When an O atom (neighbours Ga at 1.84 Å (which has 4 O), Ga at 1.84 Å (4 O), Zn at 2.00 Å (4 O)) in a-InGaZnO (In:Ga:Zn = 1:3:2) (no defects, quench no. 1, restructured to lower energy, spectral broadening 1 eV, energy calibration based on the experimental peak position of ZnO) is calculated with r2SCAN with a full core hole (remark: such values missed their lab check; a learned potential made the glass), the O K-edge absorption threshold (taken at a cross-section of 0.25 Mb) is 532.58 eV, the centroid energy of the O K-edge absorption spectrum between 528 and 548 eV is 538.61 eV, the E_peak (O K-edge XAS, peak 1 of 2) is 534.9 eV and the photon energy of O K-edge absorption peak 2 of 2 is 536.9 eV.
We ran r2SCAN with half a core hole on an O atom (neighbours Ga at 1.88 Å (which has 4 O), Ga at 2.00 Å (3 O), Zn at 2.08 Å (4 O), Zn at 2.30 Å (4 O); 2.47 Å from the defect) at an O vacancy (charge 0; the missing O was bonded to 2 Ga and 2 Zn; nearest metals Ga at 1.5 Å, Zn at 1.8 Å, Zn at 1.9 Å, Ga at 2.4 Å and Zn at 3.5 Å) in amorphous InGaZnO4 (cooled at 3 K/ps) (1 eV broadening, energy scale calibrated to ZnO's measured peak) (remark: such values missed their lab check; a learned potential made the glass) and found that its O K-edge absorption threshold (taken at a cross-section of 0.25 Mb) is 532.27 eV, its centroid energy of the O K-edge absorption spectrum between 528 and 548 eV is 538.53 eV and its O K-edge absorption peak energy (single peak) is 535.6 eV.
We ran r2SCAN with half a core hole on an O atom (neighbours Ga at 1.89 Å (which has 5 O), In at 2.16 Å (6 O), In at 2.26 Å (6 O), In at 2.33 Å (6 O)) in amorphous In-Ga-Zn oxide (In:Ga:Zn = 10:1:1) (defect-free, quenched sample 3, 1 eV broadening, energy scale calibrated to ZnO's measured peak) (remark: such values missed their lab check; a learned potential made the glass) and found that its O K-edge absorption threshold (taken at a cross-section of 0.25 Mb) is 531.65 eV, its centroid energy of the O K-edge absorption spectrum between 528 and 548 eV is 538.87 eV, its E_peak (O K-edge XAS, peak 1 of 4) is 535.4 eV, its photon energy of O K-edge absorption peak 2 of 4 is 538.4 eV, its energy position of peak 3 of 4 in the O K-edge absorption spectrum is 540.7 eV and its location of the 4th of 4 maxima in the O K-edge absorption cross-section is 546.2 eV.
We ran r2SCAN with half a core hole on an O atom (of a hydroxyl; neighbours Ga at 1.90 Å (which has 4 O), Ga at 2.15 Å (5 O); H at 0.970 Å; 0.97 Å from the defect) at interstitial H (charge +1; as a hydroxyl; nearest metals Ga at 2.4 Å, Ga at 2.6 Å, Ga at 2.6 Å, Ga at 3.1 Å and Ga at 3.4 Å) in amorphous Ga2O3 (1 eV broadening, energy scale calibrated to ZnO's measured peak) (remark: such values missed their lab check; a learned potential made the glass; includes a lasting rearrangement of the glass) and found that its O K-edge absorption threshold (taken at a cross-section of 0.25 Mb) is 534.66 eV, its centroid energy of the O K-edge absorption spectrum between 528 and 548 eV is 540.31 eV, its E_peak (O K-edge XAS, peak 1 of 2) is 537.0 eV and its photon energy of O K-edge absorption peak 2 of 2 is 540.9 eV.
When an O atom (of a hydroxyl; neighbours Zn at 2.02 Å (which has 5 O), Zn at 2.19 Å (4 O), In at 2.21 Å (5 O); H at 0.978 Å; 0.98 Å from the defect) at interstitial H (charge +1; as a hydroxyl; nearest metals Zn at 2.3 Å, Ga at 2.5 Å, In at 2.7 Å, Zn at 2.8 Å and Ga at 3.0 Å) in a-InGaZnO (In:Ga:Zn = 1:2:1) (broadening of 1 eV, energy axis shifted so the ZnO peak matches experiment) is calculated with r2SCAN with a full core hole (remark: such values missed their lab check; a learned potential made the glass; includes a lasting rearrangement of the glass), the O K-edge absorption threshold (taken at a cross-section of 0.25 Mb) is 533.68 eV, the centroid energy of the O K-edge absorption spectrum between 528 and 548 eV is 539.46 eV, the E_peak (O K-edge XAS, peak 1 of 2) is 536.9 eV and the photon energy of O K-edge absorption peak 2 of 2 is 546.3 eV.
When an O atom (neighbours Ga at 1.94 Å (which has 4 O), Zn at 2.06 Å (5 O), In at 2.07 Å (6 O), In at 2.23 Å (5 O)) in amorphous In-Ga-Zn oxide (In:Ga:Zn = 2:1:1) (defect-free, quenched sample 4, 1 eV broadening, energy scale calibrated to ZnO's measured peak) is calculated with LAK with a full core hole on r2SCAN geometries (remark: such values missed their lab check; a learned potential made the glass), the O K-edge absorption threshold (taken at a cross-section of 0.25 Mb) is 531.92 eV, the centroid energy of the O K-edge absorption spectrum between 528 and 548 eV is 538.82 eV, the E_peak (O K-edge XAS, peak 1 of 3) is 533.8 eV, the photon energy of O K-edge absorption peak 2 of 3 is 537.4 eV and the energy position of peak 3 of 3 in the O K-edge absorption spectrum is 539.8 eV.
When an O atom (neighbours Zn at 1.97 Å (which has 4 O), Zn at 1.97 Å (4 O), In at 2.09 Å (5 O), In at 2.15 Å (5 O)) in a-InGaZnO (In:Ga:Zn = 5:1:6) (melt-quench model no. 2, without defects, 1 eV smearing, energy calibration from the experimental ZnO peak position) is calculated with r2SCAN with a full core hole (remark: such values missed their lab check; a learned potential made the glass), the O K-edge absorption threshold (taken at a cross-section of 0.25 Mb) is 532.25 eV, the centroid energy of the O K-edge absorption spectrum between 528 and 548 eV is 538.40 eV, the E_peak (O K-edge XAS, peak 1 of 4) is 533.5 eV, the photon energy of O K-edge absorption peak 2 of 4 is 535.0 eV, the energy position of peak 3 of 4 in the O K-edge absorption spectrum is 537.5 eV and the location of the 4th of 4 maxima in the O K-edge absorption cross-section is 546.7 eV.
We ran LAK with a full core hole on r2SCAN geometries on the O atom (of those within 4 Å) whose 1s level changes most at an O vacancy (charge +2) in a-InGaZnO (In:Ga:Zn = 5:1:3) (remark: such values missed their lab check; a learned potential made the glass; some sites aren't minima in HSE06; some sites include a lasting rearrangement of the glass) and found that its mean of 16 site-resolved O K-edge NEXAFS onsets (threshold of 0.25 Mb, spectra broadened by 1 eV and calibrated to the experimental peak of ZnO) is 531.44 eV, its O K-edge onset (σ = 0.25 Mb, 1 eV broadening, calibrated to expt. ZnO peak, min. of 16 sites) is 530.90 eV, its 16-site maximum of the O K-shell photoabsorption threshold Eth (0.25 Mb crossing, 1 eV smearing, calibrated to the experimental ZnO peak position) is 532.17 eV, its site-to-site variation in the oxygen K-edge onset (1σ, 16 sites) is 0.42 eV, its O K-edge absorption onset averaged over the 3 sites bonded to 2 In and 2 Zn (0.25 Mb threshold, 1 eV broadening, calibrated to the measured ZnO peak) is 530.93 eV and its O K-edge absorption onset averaged over the 4 sites bonded to 3 In and 1 Zn (0.25 Mb threshold, 1 eV broadening, calibrated to the measured ZnO peak) is 531.54 eV.
We ran r2SCAN with half a core hole on an O atom (neighbours Ga at 1.82 Å (which has 4 O), Zn at 1.89 Å (3 O), In at 2.11 Å (6 O)) in a-InGaZnO (In:Ga:Zn = 1:1:2) (melt-quench model no. 4, without defects, 1 eV smearing, energy calibration from the experimental ZnO peak position) (remark: such values missed their lab check; a learned potential made the glass) and found that its O K-edge absorption threshold (taken at a cross-section of 0.25 Mb) is 531.88 eV, its centroid energy of the O K-edge absorption spectrum between 528 and 548 eV is 539.02 eV, its E_peak (O K-edge XAS, peak 1 of 3) is 534.8 eV, its photon energy of O K-edge absorption peak 2 of 3 is 536.8 eV and its energy position of peak 3 of 3 in the O K-edge absorption spectrum is 539.8 eV.
When an O atom (neighbours In at 2.09 Å (which has 6 O), In at 2.15 Å (6 O), In at 2.18 Å (6 O), In at 2.32 Å (6 O)) in a-In₂O₃ (melt-quench model no. 2, without defects, 1 eV smearing, energy calibration from the experimental ZnO peak position) is calculated with r2SCAN with half a core hole (remark: such values missed their lab check; a learned potential made the glass), the O K-edge absorption threshold (taken at a cross-section of 0.25 Mb) is 531.30 eV, the centroid energy of the O K-edge absorption spectrum between 528 and 548 eV is 538.43 eV, the E_peak (O K-edge XAS, peak 1 of 3) is 534.0 eV, the photon energy of O K-edge absorption peak 2 of 3 is 538.7 eV and the energy position of peak 3 of 3 in the O K-edge absorption spectrum is 547.1 eV.
When an O atom (neighbours Zn at 1.94 Å (which has 4 O), In at 2.01 Å (5 O), In at 2.10 Å (6 O), Zn at 2.19 Å (4 O); 2.2 Å from the defect) at an O vacancy (charge +2; the missing O was bonded to 2 In, 1 Ga and 1 Zn; nearest metals Zn at 2.1 Å, In at 2.4 Å, Ga at 2.5 Å, In at 2.7 Å and Zn at 3.3 Å) in a-InGaZnO (In:Ga:Zn = 3:1:1) (broadening of 1 eV, energy axis shifted so the ZnO peak matches experiment) is calculated with r2SCAN with a full core hole (remark: such values missed their lab check; a learned potential made the glass; includes a lasting rearrangement of the glass), the O K-edge absorption threshold (taken at a cross-section of 0.25 Mb) is 531.73 eV, the centroid energy of the O K-edge absorption spectrum between 528 and 548 eV is 538.70 eV, the E_peak (O K-edge XAS, peak 1 of 4) is 533.9 eV, the photon energy of O K-edge absorption peak 2 of 4 is 536.3 eV, the energy position of peak 3 of 4 in the O K-edge absorption spectrum is 540.4 eV and the location of the 4th of 4 maxima in the O K-edge absorption cross-section is 545.2 eV.
We ran r2SCAN with half a core hole on an O atom (neighbours Zn at 1.87 Å (which has 4 O), Zn at 2.07 Å (4 O), In at 2.10 Å (5 O), Zn at 2.44 Å (5 O); 3.99 Å from the defect) at an O vacancy (charge 0; the missing O was bonded to 1 Ga and 2 Zn; nearest metals Ga at 1.5 Å, Zn at 1.7 Å, Zn at 1.7 Å, Zn at 3.4 Å and Zn at 3.4 Å) in amorphous In-Ga-Zn oxide (In:Ga:Zn = 1:1:4) (1 eV broadening, energy scale calibrated to ZnO's measured peak) (remark: such values missed their lab check; a learned potential made the glass) and found that its O K-edge absorption threshold (taken at a cross-section of 0.25 Mb) is 530.98 eV, its centroid energy of the O K-edge absorption spectrum between 528 and 548 eV is 538.37 eV, its E_peak (O K-edge XAS, peak 1 of 4) is 534.3 eV, its photon energy of O K-edge absorption peak 2 of 4 is 536.4 eV, its energy position of peak 3 of 4 in the O K-edge absorption spectrum is 539.2 eV and its location of the 4th of 4 maxima in the O K-edge absorption cross-section is 547.0 eV.
We ran r2SCAN with a full core hole on an O atom (neighbours Ga at 1.84 Å (which has 4 O), Zn at 1.87 Å (4 O), In at 2.09 Å (6 O)) in amorphous In-Ga-Zn oxide (In:Ga:Zn = 4:2:3) (defect-free, quenched sample 2, 1 eV broadening, energy scale calibrated to ZnO's measured peak) (remark: such values missed their lab check; a learned potential made the glass) and found that its O K-edge absorption threshold (taken at a cross-section of 0.25 Mb) is 532.19 eV, its centroid energy of the O K-edge absorption spectrum between 528 and 548 eV is 538.60 eV, its E_peak (O K-edge XAS, peak 1 of 2) is 534.3 eV and its photon energy of O K-edge absorption peak 2 of 2 is 535.9 eV.
We ran LAK with a full core hole on r2SCAN geometries on an O atom (neighbours Ga at 1.87 Å (which has 5 O), In at 2.10 Å (6 O), In at 2.10 Å (5 O); 2.39 Å from the defect) at an O vacancy (charge +2; the missing O was bonded to 3 In and 1 Zn; nearest metals In at 2.4 Å, In at 2.4 Å, In at 2.5 Å, Zn at 2.5 Å and Zn at 3.2 Å) in a-InGaZnO (In:Ga:Zn = 4:1:1) (broadening of 1 eV, energy axis shifted so the ZnO peak matches experiment) (remark: such values missed their lab check; a learned potential made the glass) and found that its O K-edge absorption threshold (taken at a cross-section of 0.25 Mb) is 532.04 eV, its centroid energy of the O K-edge absorption spectrum between 528 and 548 eV is 538.69 eV, its E_peak (O K-edge XAS, peak 1 of 4) is 534.1 eV, its photon energy of O K-edge absorption peak 2 of 4 is 536.4 eV, its energy position of peak 3 of 4 in the O K-edge absorption spectrum is 539.4 eV and its location of the 4th of 4 maxima in the O K-edge absorption cross-section is 546.6 eV.
We ran r2SCAN with a full core hole on an O atom (neighbours Zn at 1.98 Å (which has 4 O), Zn at 2.00 Å (4 O), Zn at 2.06 Å (4 O), Zn at 2.09 Å (4 O)) in amorphous In-Zn-O with In:Zn = 1:3 (melt-quench model no. 1, without defects, 1 eV smearing, energy calibration from the experimental ZnO peak position) (remark: such values missed their lab check; a learned potential made the glass) and found that its O K-edge absorption threshold (taken at a cross-section of 0.25 Mb) is 532.03 eV, its centroid energy of the O K-edge absorption spectrum between 528 and 548 eV is 538.34 eV, its E_peak (O K-edge XAS, peak 1 of 3) is 534.2 eV, its photon energy of O K-edge absorption peak 2 of 3 is 539.0 eV and its energy position of peak 3 of 3 in the O K-edge absorption spectrum is 543.6 eV.
We ran LAK with a full core hole on r2SCAN geometries on an O atom (neighbours Ga at 1.82 Å (which has 4 O), In at 2.04 Å (4 O), In at 2.16 Å (5 O)) in amorphous In-Ga-O with In:Ga = 1:1 (no defects, quench no. 2, restructured to lower energy, spectral broadening 1 eV, energy calibration based on the experimental peak position of ZnO) (remark: such values missed their lab check; a learned potential made the glass) and found that its O K-edge absorption threshold (taken at a cross-section of 0.25 Mb) is 532.16 eV, its centroid energy of the O K-edge absorption spectrum between 528 and 548 eV is 538.30 eV, its E_peak (O K-edge XAS, peak 1 of 3) is 534.6 eV, its photon energy of O K-edge absorption peak 2 of 3 is 537.5 eV and its energy position of peak 3 of 3 in the O K-edge absorption spectrum is 543.0 eV.